Computed values

Ga3In3P2As4 (P3m1, trigonal) / vdW-DF2 / energy of formation: -0.25 eV per atom
D022-type AlNi3 / SevenNet-0 (machine-learned potential) / energy of formation: -0.42 eV per atom [expt.: AlNi3 (Pm-3m): formation enthalpy -0.3907 eV/atom (298 K)]
Au2In2S3Te (C2) / SG4 / energy of formation: -0.22 eV per atom
Li2TeBr6 (R-3) / PBEsol+D3 (remark: doubtful: it includes the strain energy of another functional's geometry) / energy of formation: -1.18 eV per atom
MnCo2Tl3 (P4/mmm) / MACE-MPA-0 (machine-learned potential) / energy of formation: 0.56 eV per atom
InTlZn3Se6 (R3, rhombohedral) / PBEsol / energy of formation: -0.49 eV per atom
A15 PtTi3 / PBEsol / energy of formation: -0.68 eV per atom
ordered Ge0.75Sn0.25S0.5Se0.5 (Pmm2, orthorhombic) / MACE-MPA-0 (machine-learned potential) / energy of formation: -0.25 eV per atom
Cd3BeSe2Te2 (Pmm2, orthorhombic) / AM05 / energy of formation: -0.44 eV per atom
Ca2ZnS3 (P-3m1) / PBEsol / energy of formation: -1.62 eV per atom
NiBaSi (P2_13, cubic) / OFR2 (remark: doubtful: it includes the strain energy of another functional's geometry) / energy of formation: -0.53 eV per atom
CrPd12 (Im-3) / PET-OMat-S (machine-learned potential) (remark: not the ground state) / energy of formation: 0.02 eV per atom
C8H6Se2 (P2_1/c, monoclinic) / SOGGA11 (remark: doubtful: it includes the strain energy of another functional's geometry) / energy of formation: 0.18 eV per atom
Pd2WTiSi2 (P2_1/m, monoclinic) / LDA (remark: doubtful: it includes the strain energy of another functional's geometry) / energy of formation: -0.59 eV per atom
La4GeAsTe2 (P2/m, monoclinic) / MACE-MPA-0 (machine-learned potential) / energy of formation: -1.50 eV per atom
Pd6CrHf (P4/mmm, tetragonal) / r2SCAN / energy of formation: -0.53 eV per atom